Computed values

[LAK] LaBiS3(11-20) surface (space group No. 156), 9.2 Å thick: electron affinity = 3.02 eV
[revTPSS] PbSnSe2(11-20) surface (space group No. 166), 6.4 Å thick (remark: doubtful: it includes the strain energy of another functional's geometry): surface energy = 0.51 J/m²
[CHGNet 0.3.0 (machine-learned potential)] nickel metaphosphate (NiP2O6) (space group No. 162) (remark: not the ground state): volume = 8.7 Å³ per atom
[DFT-LDA] ordered Ta0.25Nb0.75O2(010) surface (space group No. 65), 7.0 Å thick: work function = 4.36 eV